Compound & Symmetry & Theory & Mixing enthalpy with respect to F$\bar{4}$3m VPdNi$_{4}$ and F$\bar{4}$3m VAuNi$_{4}$ [meV/atom] \\
\hline
V$_{4}$PdAu$_{3}$Ni$_{16}$ & P$\bar{4}$3m, #215 & PBEsol & -3.140 \\